Calculated properties

Calculations on gaseous Ru(CO)2(tBu-dad) (name: dicarbonyl(1,4-di-tert-butyl-1,4-diazabutadiene)ruthenium) with G0W0@ωB97X-D3(BJ)//ωB97X-D3(BJ) (remark: not checked against measurements; a ground state's spin is unsure) yield a BE of occupied level 13 (levels counted from the highest, degeneracies grouped) of 12.0 eV, a BE of occupied level 14 (levels counted from the highest, degeneracies grouped) of 12.3 eV, a BE of occupied level 15 (levels counted from the highest, degeneracies grouped) of 13.0 eV, a BE of occupied level 16 (levels counted from the highest, degeneracies grouped) of 13.1 eV, a BE of occupied level 17 (levels counted from the highest, degeneracies grouped) of 13.7 eV and a BE of occupied level 18 (levels counted from the highest, degeneracies grouped) of 13.9 eV. With G0W0@ωB97X-D3(BJ)//ωB97X-D3(BJ), we obtain for gaseous SiH(NMe2)2 (name: bis(dimethylamido)hydridosilicon) (remark: not checked against measurements) a BE of occupied level 13 (levels counted from the highest, degeneracies grouped) of 15.3 eV, a BE of occupied level 14 (levels counted from the highest, degeneracies grouped) of 15.6 eV, a BE of occupied level 15 (levels counted from the highest, degeneracies grouped) of 16.1 eV, a BE of occupied level 16 (levels counted from the highest, degeneracies grouped) of 17.3 eV, a BE of occupied level 17 (levels counted from the highest, degeneracies grouped) of 20.3 eV and a BE of occupied level 18 (levels counted from the highest, degeneracies grouped) of 20.9 eV. Calculations on gaseous GeH3(NiPr2) (name: (diisopropylamino)germane) with G0W0@ωB97X-D3(BJ)//ωB97X-D3(BJ) yield a BE of occupied level 13 (levels counted from the highest, degeneracies grouped) of 16.3 eV, a BE of occupied level 14 (levels counted from the highest, degeneracies grouped) of 17.4 eV, a BE of occupied level 15 (levels counted from the highest, degeneracies grouped) of 19.0 eV and a BE of occupied level 16 (levels counted from the highest, degeneracies grouped) of 19.9 eV. Calculations on gaseous Si(OEt)3 (name: triethoxosilicon) with G0W0@ωB97X-D3(BJ)//ωB97X-D3(BJ) (remark: not checked against measurements) yield a BE of occupied level 13 (levels counted from the highest, degeneracies grouped) of 16.3 eV, a BE of occupied level 14 (levels counted from the highest, degeneracies grouped) of 16.7 eV, a BE of occupied level 15 (levels counted from the highest, degeneracies grouped) of 16.8 eV, a BE of occupied level 16 (levels counted from the highest, degeneracies grouped) of 17.9 eV, a BE of occupied level 17 (levels counted from the highest, degeneracies grouped) of 20.5 eV and a BE of occupied level 18 (levels counted from the highest, degeneracies grouped) of 20.8 eV.